r²SCAN+U predicts that CrAsO₄ (chromic arsenate) in Pnma has a Cr-site V_zz of -6.29 ×10²¹ V/m², a η of the EFG at Cr of 0.73, a magnitude of the Cr quadrupole coupling constant of 22.8 MHz, a highest-frequency Cr NQR line of 12.4 MHz, an As-site V_zz of -5.50 ×10²¹ V/m² and a η of the EFG at As of 0.47.

r²SCAN predicts that CaMoO₄ (calcium molybdenum oxide) in I4₁/amd has an effective mass of holes in the a–b plane of 5.6 m0 and a hole effective mass along c of 6.9 m0.

r²SCAN+U shifted to the HSE06 gap predicts that Ca₂Cr₃O₈ in P-1 has a computed excess of the optical onset over the energy gap of 0.00 eV, a direct absorption onset at α = 10 μm⁻¹ of 2.42 eV, a direct-transition absorption coefficient α(589 nm) of 0.00 per μm and an ideal solar cell efficiency for a 0.5 μm thick absorber with direct absorption only of 20.0 %.

HSE predicts that Cs2Cu2TiS4 in P42/mcm has a computed E_g (direct) of 2.96 eV and a computed E_gap with SO coupling of 2.53 eV.